Relaxed structures from a DFT study of interstitial H in amorphous SnO2

They can include metastable forms and reference structures, such as a clean host or a free molecule. Learned potentials proposed many of the starting structures, and made any amorphous part.

A periodic cell (1 H, 104 O and 52 Sn atoms, charge -1), relaxed in HSE06:
157
Lattice="12.6216 0 0 0 12.6216 0 0 0 12.6216" pbc="T T T"
O 3.438 1.503 0.091
O 11.289 3.747 0.156
Sn 11.81 5.77 0.469
O 12.364 7.761 0.53
O 8.599 11.615 0.535
O 1.104 5.205 0.718
O 9.474 8.499 0.738
O 7.19 7.375 1.007
Sn 12.149 2.197 1.058
O 5.386 2.652 1.169
Sn 5.327 6.661 1.281
O 11.149 10.61 1.26
O 3.064 11.493 1.25
O 7.71 1.236 1.4
O 10.892 0.882 1.598
Sn 0.152 9.491 1.628
Sn 4.842 10.489 1.575
O 1.349 2.378 1.697
O 9.041 3.844 1.806
O 6.802 10.197 1.752
Sn 4.018 1.408 1.941
Sn 7.156 3.171 1.898
O 4.528 8.435 1.878
O 5.485 12.43 1.972
O 6.161 5.083 2.178
Sn 8.066 8.678 2.275
Sn 7.531 12.04 2.339
O 11.232 5.853 2.44
O 0.492 11.433 2.447
O 1.984 9.333 2.471
O 3.897 6.121 2.684
Sn 11.13 12.038 2.838
O 3.504 3.258 3.028
O 9.24 10.058 2.991
O 11.906 3.302 3.084
Sn 1.504 3.711 3.097
O 11.896 8.403 3.078
Sn 3.116 7.892 3.251
Sn 2.308 11.389 3.269
O 2.99 0.617 3.408
Sn 10.062 4.534 3.411
O 1.355 5.592 3.416
O 9.163 12.506 3.513
O 6.621 8.2 3.637
O 4.199 10.441 3.556
Sn 4.906 4.552 3.703
O 9.139 7.507 3.657
O 6.475 3.137 3.865
Sn 12.476 6.68 4.027
Sn 10.387 9.055 4.293
O 11.905 0.63 4.432
O 11.452 10.757 4.433
O 6.926 11.2 4.384
O 8.387 5.02 4.459
O 9.764 2.904 4.59
O 1.549 7.781 4.575
Sn 5.632 9.599 4.834
Sn 7.648 6.865 4.898
Sn 11.702 2.515 4.997
O 5.962 5.796 5.04
O 4.078 8.172 4.952
O 1.082 3.165 5.069
O 11.294 5.282 5.077
O 1.648 11.602 5.191
O 3.72 4.748 5.367
Sn 8.514 12.085 5.4
O 11.533 7.806 5.515
O 7.658 1.247 5.633
Sn 7.842 3.184 5.591
O 9.199 9.925 5.701
O 4.586 12.579 5.868
Sn 12.19 11.842 5.954
O 6.84 8.338 6.138
Sn 2.501 7.545 6.326
Sn 2.711 0.276 6.394
O 8.954 7.091 6.443
O 10.22 12.384 6.515
Sn 2.254 4.016 6.604
O 1.467 5.89 6.639
O 0.691 0.729 6.784
O 6.062 3.55 6.81
Sn 5.117 5.375 6.807
Sn 10.789 6.428 6.792
O 5.202 10.045 6.787
O 11.283 2.595 6.942
O 3.204 2.165 6.972
O 8.715 4.223 7.142
O 2.447 9.194 7.239
O 7.665 11.722 7.257
Sn 5.665 11.952 7.348
O 4.164 7.101 7.352
Sn 8.884 8.984 7.373
O 12.534 10.535 7.446
Sn 5.69 8.32 7.875
O 3.785 4.451 8.012
O 6.406 6.332 8.011
O 1.064 3.527 8.117
O 10.571 8.116 8.073
O 2.851 11.877 8.07
O 11.285 5.224 8.234
Sn 12.611 1.85 8.278
Sn 4.841 2.796 8.338
O 5.56 0.983 8.542
O 8.814 1.754 8.455
Sn 9.933 3.363 8.454
Sn 9.305 12.509 8.46
O 7.407 9.159 8.628
Sn 1.742 10.336 8.605
O 9.766 10.514 8.57
H 8.883 6.303 8.79
O 11.236 0.464 8.979
Sn 11.487 9.66 9.065
O 5.453 11.229 9.223
O 0.523 8.526 9.299
Sn 7.561 5.34 9.353
O 11.593 3.103 9.625
Sn 0.229 4.751 9.568
O 1.058 1.042 9.744
O 6.044 3.942 9.739
O 1.918 5.732 9.818
O 5.363 8.629 9.839
O 0.312 10.99 9.975
O 9.028 4.127 10.136
O 8.111 12.087 10.114
O 4.025 2.197 10.229
O 2.751 9.723 10.287
Sn 6.944 10.358 10.278
Sn 5.04 0.226 10.443
Sn 12.118 0.019 10.715
O 7.244 6.429 10.95
O 3.101 12.412 10.894
O 11.082 9.041 10.997
O 1.323 3.547 11.111
O 12.221 6.113 11.068
Sn 3.931 8.26 11.117
Sn 2.192 1.778 11.247
Sn 0.352 8.089 11.247
O 6.348 1.509 11.303
O 8.275 9.301 11.304
O 10.487 11.791 11.275
Sn 5.465 3.28 11.686
Sn 2.289 5.27 11.737
O 6.146 11.613 11.694
O 9.432 1.862 11.776
O 2.227 7.421 11.777
Sn 8.025 0.516 11.972
Sn 2.588 10.878 11.997
O 4.759 6.782 12.067
Sn 8.484 7.337 12.06
O 0.399 0.985 12.214
Sn 9.281 3.793 12.151
O 3.947 4.37 12.236
O 4.281 9.831 12.325
Sn 9.919 10.233 12.332
O 9.774 5.808 12.427
O 0.933 9.902 12.397
O 7.269 3.86 12.514

A periodic cell (1 H, 104 O and 52 Sn atoms, charge -1), relaxed in r2SCAN:
157
Lattice="12.6216 0 0 0 12.6216 0 0 0 12.6216" pbc="T T T"
O 11.085 3.611 0.049
O 7.163 3.865 0.001
O 3.226 2.284 0.075
O 8.721 11.712 0.515
Sn 11.72 5.564 0.555
O 12.58 7.444 0.581
O 9.654 8.464 0.788
O 7.472 7.206 0.938
Sn 12.269 2.337 1.078
O 0.621 4.253 1.095
O 11.257 10.651 1.129
O 3.039 11.481 1.186
O 7.698 1.236 1.449
O 5.22 2.673 1.393
O 11.036 0.898 1.5
Sn 0.173 9.407 1.547
Sn 4.88 10.49 1.503
Sn 5.649 6.852 1.715
O 6.875 10.033 1.704
O 4.422 8.447 1.833
O 8.977 3.799 1.915
O 5.649 12.294 1.863
Sn 3.517 1.679 1.967
Sn 7.087 3.111 1.999
O 1.343 1.986 2.169
Sn 8.195 8.58 2.205
Sn 7.583 11.916 2.345
O 6.233 5.047 2.353
O 0.524 11.422 2.406
O 11.126 5.857 2.51
O 1.956 9.329 2.497
O 3.992 6.126 2.762
Sn 11.233 12.102 2.82
O 9.258 10.095 2.917
Sn 1.317 3.841 3.028
O 11.836 8.414 3.004
O 3.325 3.406 3.129
O 11.784 3.298 3.158
Sn 3.005 7.809 3.218
Sn 2.335 11.357 3.245
O 1.359 5.792 3.266
O 6.562 7.945 3.438
O 3.177 0.521 3.499
Sn 9.992 4.512 3.489
O 4.232 10.461 3.534
O 9.214 12.529 3.521
Sn 4.874 4.539 3.803
O 9.146 7.548 3.758
O 6.403 3.089 3.991
Sn 12.433 6.741 4.032
Sn 10.401 9.13 4.261
O 6.951 11.143 4.399
O 11.912 0.612 4.475
O 11.531 10.767 4.462
O 8.356 5.012 4.609
O 1.464 7.889 4.593
O 9.685 2.907 4.742
Sn 5.563 9.603 4.827
Sn 7.618 6.858 4.941
O 4.006 8.195 4.912
Sn 11.652 2.474 5.042
O 0.969 3.286 5.054
O 11.281 5.33 5.125
O 5.91 5.817 5.118
O 1.633 11.583 5.223
Sn 8.54 12.109 5.406
O 3.65 4.836 5.46
O 11.518 7.9 5.519
O 7.598 1.233 5.725
Sn 7.729 3.191 5.664
O 9.229 9.997 5.661
O 4.58 12.615 5.878
O 6.816 8.407 6.028
Sn 12.211 11.797 6.059
Sn 2.45 7.621 6.315
Sn 2.696 0.264 6.414
O 1.357 5.963 6.542
O 8.93 7.089 6.526
Sn 2.124 4.076 6.558
O 10.254 12.428 6.56
O 5.905 3.603 6.744
O 0.661 0.793 6.767
Sn 10.831 6.497 6.796
O 5.154 10.05 6.824
O 3.144 2.226 6.917
Sn 5.031 5.469 6.887
O 11.187 2.633 6.988
O 2.063 9.23 7.216
O 4.166 7.242 7.325
Sn 8.936 9.031 7.319
O 7.701 11.689 7.259
Sn 5.706 11.974 7.324
O 8.443 4.312 7.429
O 6.535 6.4 7.906
O 12.471 10.779 7.891
Sn 5.742 8.374 7.959
O 0.937 3.61 8.069
O 3.633 4.515 8.146
O 10.6 8.113 8.098
O 2.861 11.887 8.119
Sn 4.763 2.751 8.225
Sn 12.542 1.882 8.274
O 11.104 5.247 8.285
O 8.784 1.768 8.419
O 5.711 1.04 8.468
Sn 9.881 3.383 8.515
O 9.746 10.51 8.524
Sn 9.305 12.515 8.493
O 7.494 9.175 8.594
Sn 1.726 10.351 8.75
O 11.215 0.494 9.117
Sn 7.389 5.143 9.24
O 5.469 11.309 9.219
O 1.493 6.21 9.436
Sn 11.24 9.56 9.404
O 1.082 1.094 9.642
O 5.929 3.88 9.561
Sn 0.093 4.793 9.568
O 11.559 3.105 9.689
O 0.39 8.758 9.675
O 4.479 6.553 9.85
O 5.598 8.843 9.945
O 3.879 2.095 9.952
O 8.98 4.266 10.126
O 2.892 9.512 10.221
O 8.241 12.058 10.185
Sn 3.088 5.286 10.297
Sn 6.948 10.398 10.298
Sn 5.044 0.327 10.368
O 1.052 11.277 10.53
O 7.503 6.571 10.628
Sn 12.255 0.008 10.747
O 1.704 3.836 10.714
O 10.976 11.11 10.934
O 10.486 8.55 11.02
Sn 2.206 1.862 11.083
Sn 4.161 8.105 11.102
O 12.219 5.913 11.191
O 3.275 12.576 11.227
Sn 0.759 7.64 11.303
O 6.127 1.665 11.401
O 8.091 9.381 11.543
O 9.204 1.839 11.621
O 2.584 6.942 11.746
O 6.208 11.757 11.679
H 6.03 6.55 11.81
Sn 8.815 7.411 11.846
Sn 5.185 3.416 11.939
Sn 2.585 10.795 11.87
Sn 7.777 0.565 12.048
O 0.437 1.229 12.124
Sn 9.133 3.749 12.176
O 5.223 6.757 12.337
O 4.361 9.8 12.251
O 1.173 9.459 12.423
Sn 9.85 10.211 12.378
O 9.748 5.74 12.464

A periodic cell (1 H, 104 O and 52 Sn atoms, charge -1), relaxed in HSE06:
157
Lattice="12.6216 0 0 0 12.6216 0 0 0 12.6216" pbc="T T T"
O 7.179 3.839 0.017
O 3.187 2.29 0.073
O 11.053 3.611 0.066
O 8.723 11.697 0.505
Sn 11.699 5.565 0.551
O 12.558 7.45 0.586
O 9.635 8.46 0.775
O 7.466 7.184 0.919
Sn 12.263 2.345 1.059
O 0.58 4.25 1.096
O 11.249 10.639 1.158
O 3.06 11.425 1.18
O 5.215 2.632 1.392
O 11.066 0.904 1.528
O 7.7 1.216 1.46
Sn 4.905 10.472 1.494
Sn 0.183 9.426 1.567
Sn 5.643 6.854 1.721
O 6.89 9.984 1.699
O 4.428 8.458 1.84
O 8.949 3.806 1.949
O 5.714 12.233 1.859
Sn 3.47 1.754 1.96
Sn 7.078 3.085 2
O 1.318 2.012 2.175
Sn 8.195 8.539 2.2
O 6.163 5.021 2.304
Sn 7.622 11.858 2.34
O 0.534 11.432 2.417
O 11.106 5.858 2.502
O 1.943 9.347 2.543
O 3.988 6.175 2.81
Sn 11.26 12.117 2.841
O 9.23 10.069 2.913
Sn 1.269 3.851 3.038
O 11.839 8.43 3.013
O 3.292 3.46 3.101
O 11.77 3.31 3.179
Sn 3.042 7.872 3.249
Sn 2.357 11.379 3.228
O 1.305 5.779 3.26
O 3.211 0.528 3.428
O 6.576 7.881 3.403
Sn 9.983 4.521 3.492
O 4.238 10.461 3.533
O 9.229 12.489 3.525
Sn 4.862 4.554 3.794
O 9.146 7.559 3.772
O 6.402 3.122 3.985
Sn 12.423 6.757 4.026
Sn 10.391 9.146 4.257
O 6.961 11.14 4.416
O 11.898 0.622 4.503
O 11.528 10.778 4.47
O 8.357 5.029 4.62
O 1.491 7.848 4.6
O 9.693 2.944 4.765
Sn 7.605 6.867 4.934
O 4.011 8.25 4.944
Sn 5.551 9.659 4.863
Sn 11.644 2.485 5.048
O 0.959 3.28 5.061
O 11.271 5.366 5.119
O 5.911 5.809 5.115
O 1.648 11.624 5.205
Sn 8.543 12.127 5.411
O 3.679 4.779 5.469
O 11.508 7.911 5.511
O 7.63 1.259 5.696
Sn 7.723 3.21 5.651
O 9.231 10.002 5.667
O 4.568 12.589 5.919
O 6.786 8.407 5.994
Sn 12.209 11.801 6.071
Sn 2.462 7.607 6.326
Sn 2.692 0.248 6.453
O 1.417 5.937 6.531
O 8.918 7.12 6.523
Sn 2.135 4.052 6.555
O 10.254 12.411 6.572
O 5.916 3.597 6.748
O 0.66 0.77 6.799
Sn 10.806 6.513 6.777
O 3.148 2.21 6.929
Sn 5.043 5.453 6.878
O 5.179 10.059 6.851
O 11.196 2.625 6.992
O 4.188 7.227 7.312
Sn 8.959 9.048 7.325
O 2.042 9.176 7.262
O 7.706 11.725 7.257
Sn 5.719 11.981 7.349
O 8.443 4.304 7.428
O 6.536 6.391 7.898
Sn 5.761 8.362 7.938
O 12.475 10.766 7.89
O 0.933 3.601 8.057
O 3.644 4.506 8.139
O 10.604 8.121 8.094
O 2.836 11.854 8.13
Sn 4.775 2.751 8.23
Sn 12.541 1.882 8.281
O 11.103 5.259 8.253
O 8.82 1.76 8.419
O 5.707 1.041 8.476
Sn 9.882 3.386 8.5
O 9.762 10.512 8.533
Sn 9.316 12.514 8.505
O 7.494 9.194 8.561
Sn 1.712 10.332 8.763
O 11.225 0.495 9.137
Sn 7.392 5.136 9.227
O 5.478 11.326 9.233
O 1.47 6.2 9.367
Sn 11.232 9.55 9.423
O 5.938 3.883 9.531
Sn 0.083 4.805 9.539
O 1.08 1.104 9.65
O 11.558 3.128 9.667
O 0.377 8.767 9.72
O 3.877 2.075 9.935
O 4.484 6.538 9.86
O 5.598 8.844 9.912
O 8.973 4.25 10.111
Sn 3.053 5.314 10.22
O 2.89 9.514 10.227
O 8.246 12.048 10.177
Sn 6.952 10.402 10.291
Sn 5.048 0.334 10.382
O 1.071 11.278 10.543
O 7.528 6.566 10.599
O 1.735 3.85 10.677
Sn 12.275 12.618 10.746
O 10.475 8.549 11.023
O 11.001 11.098 10.955
Sn 2.216 1.874 11.067
Sn 4.164 8.109 11.078
O 12.255 5.906 11.194
O 3.284 12.574 11.236
Sn 0.741 7.657 11.341
O 6.123 1.663 11.41
O 8.102 9.383 11.517
O 9.18 1.834 11.634
O 2.567 6.95 11.677
O 6.223 11.76 11.667
H 5.992 6.545 11.826
Sn 8.799 7.41 11.841
Sn 2.608 10.786 11.873
Sn 5.194 3.426 11.958
Sn 7.764 0.563 12.07
O 0.419 1.252 12.102
Sn 9.123 3.743 12.159
O 4.375 9.781 12.24
O 5.2 6.788 12.347
O 9.749 5.738 12.431
Sn 9.854 10.203 12.386
O 1.187 9.462 12.451

A periodic cell (104 O and 52 Sn atoms), relaxed in r2SCAN:
156
Lattice="12.6216 0 0 0 12.6216 0 0 0 12.6216" pbc="T T T"
O 3.291 2.676 0.016
O 11.072 3.616 0.057
O 8.79 11.588 0.528
Sn 11.719 5.572 0.579
O 12.585 7.453 0.701
O 9.569 8.364 0.798
O 7.294 7.173 0.93
Sn 12.229 2.35 1.113
O 0.616 4.242 1.083
O 3.095 11.667 1.213
O 5.291 2.404 1.262
O 11.242 10.563 1.287
O 7.784 1.163 1.449
O 11.096 0.813 1.45
Sn 5.429 6.623 1.451
Sn 4.923 10.475 1.547
O 6.902 9.966 1.623
Sn 0.224 9.404 1.68
Sn 3.493 1.67 1.903
O 8.915 3.784 1.9
O 4.579 8.398 1.907
O 5.755 12.233 1.932
Sn 7.066 2.993 2.026
O 1.385 1.973 2.093
O 6.125 4.918 2.265
Sn 8.106 8.493 2.261
O 2.091 9.379 2.413
Sn 7.673 11.79 2.368
O 11.118 5.827 2.524
O 0.564 11.408 2.483
O 3.94 6.103 2.804
Sn 11.261 12.088 2.855
O 3.356 3.406 3.027
Sn 1.336 3.828 2.998
O 9.171 10.018 2.959
O 11.78 3.253 3.119
O 11.84 8.378 3.08
Sn 3.105 7.88 3.224
O 1.348 5.753 3.292
Sn 2.404 11.412 3.275
O 3.23 0.583 3.511
Sn 9.953 4.527 3.486
O 6.607 8.05 3.626
O 4.251 10.427 3.561
O 9.251 12.475 3.554
Sn 4.853 4.53 3.808
O 9.155 7.46 3.778
O 6.364 3.056 4.011
Sn 12.48 6.712 4.114
Sn 10.372 9.09 4.29
O 11.91 0.614 4.489
O 1.492 7.971 4.513
O 11.502 10.744 4.486
O 6.969 11.113 4.45
O 8.315 4.988 4.626
O 9.662 2.901 4.701
O 4.041 8.179 4.945
Sn 5.627 9.544 4.88
Sn 11.621 2.485 5.033
O 0.96 3.241 5.018
Sn 7.61 6.851 5.014
O 11.261 5.3 5.15
O 5.911 5.753 5.131
O 1.657 11.611 5.234
Sn 8.535 12.082 5.443
O 3.648 4.715 5.468
O 11.54 7.883 5.573
O 7.608 1.23 5.74
Sn 7.704 3.178 5.678
O 9.218 9.928 5.723
O 4.579 0.036 5.906
Sn 12.212 11.8 6.055
O 6.8 8.326 6.19
O 1.329 5.999 6.291
Sn 2.425 7.694 6.267
Sn 2.695 0.281 6.45
Sn 2.036 4.1 6.529
O 8.934 7.032 6.59
O 10.246 12.391 6.588
O 0.66 0.788 6.78
Sn 10.841 6.49 6.836
O 5.853 3.587 6.938
Sn 4.979 5.451 6.871
O 5.138 10.018 6.857
O 3.054 2.245 7.022
O 11.11 2.584 6.981
O 2.156 9.308 7.202
O 4.112 7.217 7.286
O 7.68 11.707 7.293
Sn 5.674 11.938 7.343
Sn 8.904 8.962 7.387
O 8.339 4.241 7.465
O 12.507 10.813 7.872
O 0.796 3.669 8.001
O 6.436 6.32 7.981
Sn 5.667 8.322 8.081
O 3.532 4.564 8.153
O 10.613 8.111 8.169
O 2.912 11.939 8.17
Sn 12.523 1.896 8.254
Sn 4.623 2.757 8.315
O 10.913 5.205 8.314
O 8.721 1.702 8.479
Sn 9.801 3.321 8.521
Sn 9.309 12.476 8.523
O 5.48 0.991 8.552
O 7.431 9.182 8.61
O 9.723 10.478 8.577
Sn 1.796 10.383 8.779
O 1.103 6.251 8.975
O 11.245 0.491 9.107
O 5.544 11.211 9.224
Sn 7.331 5.106 9.304
Sn 11.344 9.66 9.338
Sn 12.513 4.816 9.575
O 0.515 8.876 9.588
O 1.118 1.235 9.657
O 11.488 3.075 9.702
O 4.316 6.706 9.735
O 5.782 3.967 9.903
Sn 2.723 5.666 9.9
O 5.64 8.77 10.12
O 3.956 2.322 10.186
O 8.877 4.145 10.162
O 8.236 12.017 10.22
O 3.021 9.708 10.256
Sn 7.023 10.299 10.335
Sn 5.046 0.126 10.41
O 7.715 6.701 10.369
O 1.078 11.386 10.541
O 1.686 4.06 10.603
Sn 12.273 0.096 10.776
O 10.966 11.228 10.97
Sn 2.166 2.1 11.098
O 11.014 8.658 11.15
O 12.164 5.968 11.212
Sn 4.088 8.081 11.209
O 3.291 0.093 11.321
O 6.259 1.46 11.289
O 8.402 9.285 11.347
O 2.253 7.111 11.386
Sn 0.394 7.902 11.378
O 9.245 1.783 11.668
O 6.219 11.581 11.739
Sn 5.316 3.104 11.834
Sn 2.554 10.882 11.925
Sn 8.62 7.295 11.966
Sn 7.881 0.425 12.07
O 0.478 1.359 12.123
Sn 9.117 3.685 12.207
O 4.755 6.463 12.278
O 4.213 9.754 12.406
Sn 9.999 10.119 12.407
O 9.68 5.685 12.49
O 1.062 9.608 12.473
O 7.085 3.798 12.596
